RbAl2F6 (R-3m) by r²SCAN => density 3.24 g/cm³, energy above competing phases 178 meV/atom, cohesive energy 4.87 eV/atom
scheelite-type cesium pertechnetate by r²SCANh => net moment 0.00 μB/atom